- Al4Te4BrClI2 (P1): MACE-MPA-0+D3(BJ) (machine-learned potential) average volume per atom 33.9 Å^3/atom
- Mo2Pd3 (I4/mmm): PBEsol average volume per atom 14.7 Å^3/atom
- Ta7NbPb (Imm2): HSE06 average volume per atom 18.7 Å^3/atom
- Au4Mg2SiGeS6Se2 (Cm): PBEsol (remark: doubtful: it relaxed to a cell whose proportions differ from the given one's by over 8%) average volume per atom 21.6 Å^3/atom
- Ni2Pt2AlSi7 (Fmm2): r²SCAN average volume per atom 14.5 Å^3/atom
- TlSeO2F (P2_1/m): r²SCAN average volume per atom 19.7 Å^3/atom
- Ti2Co3Ge (P6_3/mmc): r²SCAN average volume per atom 12.5 Å^3/atom
- Nb5MoSn2 (P-4m2): r²SCAN average volume per atom 18.2 Å^3/atom